Simulation summary

[r²SCAN] Ce3CuS6 (space group Cmc2_1): shortest Cu–S distance = 2.30 Å, shortest Ce–S distance = 2.73 Å
[r²SCAN] LaRuGe3 (space group I4mm): R(450 nm) = 50 %, R(550 nm) = 52 %, R(633 nm) = 57 %, R(650 nm) = 58 %
[r²SCAN] ScNiIrSi3 (space group I4/mmm): absorption cross section per unit volume of a small sphere in water from 400 to 700 nm = 13 μm²/μm³, absorption cross section per unit volume of a small sphere in water from 700 to 1350 nm = 6.5 μm²/μm³
[r²SCAN] NaSm2IrO6 (space group P21/c): Sm 5d PDOS per atom integrated over occupied states = 1.2, occupied Sm 5d band centre relative to the VBM = -3.92 eV, Ir 5d PDOS per atom integrated over occupied states = 6.3, occupied Ir 5d band centre relative to the VBM = -4.53 eV, O 2p PDOS per atom integrated over occupied states = 4.9, occupied O 2p band centre relative to the VBM = -3.44 eV